r2SCAN+D3(BJ) run on Ga2SbBr (space group Cm) finished: formation energy per atom = -0.28 eV per atom